We ran r2SCAN meta-GGA on Hf$_2$ZrFe (Cmc2$_1$) and found that its calculated bandgap is 0.00 eV. When the LiNbO$_2$ (11$\bar{2}$0) surface (R3m) (8.7 Å thick) is calculated with r²SCAN+D3(BJ), the calculated bandgap is 0.47 eV. We ran r2SCAN meta-GGA on PdNi$_2$Sn$_4$ (R$\bar{3}$m) and found that its calculated bandgap is 0.00 eV. We ran HSE06 hybrid DFT on Cs$_3$Ag$_2$Cl$_3$I$_2$ (I4/mmm) and found that its calculated bandgap is 2.25 eV.